r²SCAN+rVV10 gives rutile TiO₂ with 2 Ti replaced by Al and 1 oxygen vacancy in a supercell of 16 formula units (lowest arrangement found, (101) film strained 50% of the way to the lattice of IrO2, space group Cm) (remark: not checked against measurements; the rutile cell can't hold a distortion that may lower it; functionals give different space groups; for one orientation of the dopants) an average bond length at the Al sites of 1.900 Å, a minimum Al bond distance d_min of 1.865 Å, an effective co-ordination number of aluminum of 5.9, a largest aluminum shift from the ideal position of 0.07 Å, an average bond length at the Ti sites of 1.935 Å and a minimum Ti bond distance d_min of 1.754 Å.
r²SCAN+rVV10 predicts that perovskite SrTiO3 with 1 La for Sr and 1 Al for Ti in 4 formula units (lowest arrangement found, (111) film at 0% biaxial strain, space group P1) (remark: not checked against measurements; for one orientation of the dopants) has an average bond length at the Al sites of 1.917 Å, a minimum Al bond distance d_min of 1.909 Å, an effective co-ordination number of aluminum of 6, a largest aluminum shift from the ideal position of 0.00 Å and a largest oxygen shift from the ideal position of 0.32 Å.
r²SCAN+rVV10 gives the 180° wall between polar domains on the (21-30) plane of wurtzite AlP (kinked IDB*, kink spacing 2½ cells, migrating by kink motion, -3% biaxial strain perpendicular to the polar axis) a mean Al bond length inside a domain of 2.334 Å, a mean Al bond length at the domain wall of 2.324 Å and a mean bond length lav of Al at the top of the barrier to domain-wall motion of 2.319 Å.
r²SCAN+rVV10 predicts that the 180° wall between polar domains on the (21-30) plane of wurtzite AlN (kinked IDB*, kink spacing 2½ cells, migrating by kink motion, +3% biaxial strain perpendicular to the polar axis) has a mean Al bond length inside a domain of 1.918 Å, a mean Al bond length at the domain wall of 1.914 Å and a mean bond length lav of Al at the top of the barrier to domain-wall motion of 1.921 Å.
r²SCAN+rVV10 gives the 180° wall between polar domains on the (21-30) plane of wurtzite Al₀.₅₄₆Sc₀.₄₅₄N (IDB* with kinks 2.5 u.c. apart, migration step = shift of the existing kinks, one random sample, N = 216 sites) a mean Al bond length inside a domain of 1.920 Å, a mean Sc bond length inside a domain of 2.094 Å, a mean Al bond length at the domain wall of 1.923 Å and a mean Sc bond length at the domain wall of 2.088 Å.
r²SCAN+rVV10 gives the 180° wall between polar domains on the (21-30) plane of wurtzite Al₀.₀₈₃Ga₀.₉₁₇N (IDB* with kinks 2.5 u.c. apart, migration step = shift of the existing kinks, one random sample, N = 216 sites) a mean Al bond length inside a domain of 1.893 Å, a mean Ga bond length inside a domain of 1.944 Å, a mean Al bond length at the domain wall of 1.886 Å and a mean Ga bond length at the domain wall of 1.938 Å.
r²SCAN+rVV10 gives the 180° wall between polar domains on the (11-20) plane of wurtzite Al₀.₈₃₃B₀.₁₆₇N (armchair IDB, one random alloy configuration, 240 sites) a mean Al bond length inside a domain of 1.879 Å, a mean B bond length inside a domain of 1.644 Å, a mean Al bond length at the domain wall of 1.872 Å and a mean B bond length at the domain wall of 1.613 Å.
r²SCAN+rVV10 gives the 180° wall between polar domains on the (11-20) plane of wurtzite Al₀.₅₈₃Mg₀.₂₀₈Zr₀.₂₀₈N (armchair IDB, one random alloy configuration, 240 sites) a mean Al bond length inside a domain of 1.915 Å, a mean Mg bond length inside a domain of 2.070 Å, a mean Zr bond length inside a domain of 2.081 Å, a mean Al bond length at the domain wall of 1.912 Å, a mean Mg bond length at the domain wall of 2.077 Å and a mean Zr bond length at the domain wall of 2.080 Å.
r²SCAN+rVV10 predicts that the 180° domain wall on (11-20) in wurtzite Al0.792Sc0.208N (the armchair inversion boundary, one random arrangement of 240 sites) has a mean Al bond length inside a domain of 1.904 Å, a mean Sc bond length inside a domain of 2.060 Å, a mean Al bond length at the domain wall of 1.899 Å and a mean Sc bond length at the domain wall of 2.054 Å.
r²SCAN+rVV10 gives Ruddlesden-Popper Sr3Ti2O7 with 1 La for Sr and 1 Al for Ti in 2 formula units (lowest arrangement found, stress-free, space group Amm2) (remark: not checked against measurements) an average bond length at the Al sites of 1.918 Å, a minimum Al bond distance d_min of 1.906 Å, an effective co-ordination number of aluminum of 6, a largest aluminum shift from the ideal position of 0.04 Å and a largest oxygen shift from the ideal position of 0.17 Å.
r²SCAN+rVV10 gives the 180° domain wall on (11-20) in wurtzite Al0.750Sc0.125Y0.125N (the armchair inversion boundary, one random arrangement of 240 sites) a mean Al bond length inside a domain of 1.916 Å, a mean Sc bond length inside a domain of 2.079 Å, a mean Y bond length inside a domain of 2.208 Å, a mean Al bond length at the domain wall of 1.910 Å, a mean Sc bond length at the domain wall of 2.065 Å and a mean Y bond length at the domain wall of 2.232 Å.
r²SCAN+rVV10 predicts that the 180° wall between polar domains on the (11-20) plane of wurtzite Al₀.₄₁₇Ga₀.₅₈₃N (armchair IDB, one random alloy configuration, 240 sites) has a mean Al bond length inside a domain of 1.891 Å, a mean Ga bond length inside a domain of 1.943 Å, a mean Al bond length at the domain wall of 1.885 Å and a mean Ga bond length at the domain wall of 1.937 Å.
r²SCAN+rVV10 predicts that rutile TiO₂ with 2 Ti replaced by Al and 1 oxygen vacancy in a supercell of 16 formula units (most energetically favorable configuration examined, (101) film with +2% biaxial misfit strain, symmetry P1) (remark: not checked against measurements; the rutile cell can't hold a distortion that may lower it; for one orientation of the dopants) has an average bond length at the Al sites of 1.914 Å, a minimum Al bond distance d_min of 1.857 Å, an effective co-ordination number of aluminum of 5.9, a largest aluminum shift from the ideal position of 0.08 Å, an average bond length at the Ti sites of 1.941 Å and a minimum Ti bond distance d_min of 1.740 Å.
r²SCAN+rVV10 gives the 180° wall between polar domains on the (11-20) plane of wurtzite Al₀.₆₆₇Sc₀.₃₃₃N (armchair IDB, one random alloy configuration, 240 sites) a mean Al bond length inside a domain of 1.911 Å, a mean Sc bond length inside a domain of 2.076 Å, a mean Al bond length at the domain wall of 1.907 Å and a mean Sc bond length at the domain wall of 2.085 Å.
r²SCAN+rVV10 predicts that brookite TiO2 with 2 Al for Ti and 2 F for O in 8 formula units (most stable of the configurations tested, unstressed P-1 structure) (remark: not checked against measurements; the brookite cell's phonons weren't tested) has an average bond length at the Al sites of 1.883 Å, an effective co-ordination number of aluminum of 6, an average bond length at the Ti sites of 1.929 Å and an effective co-ordination number of titanium of 5.5.
r²SCAN+rVV10 predicts that anatase TiO2 with 2 Al for Ti and 1 O vacancy in 8 formula units (lowest arrangement found, stress-free, space group P-1) (remark: not checked against measurements; the anatase cell is partly reconstructed; a lower form of the anatase cell exists) has an average bond length at the Al sites of 1.819 Å, a minimum Al bond distance d_min of 1.778 Å, an effective co-ordination number of aluminum of 4.8, a largest aluminum shift from the ideal position of 0.30 Å, an average bond length at the Ti sites of 1.931 Å and a minimum Ti bond distance d_min of 1.778 Å.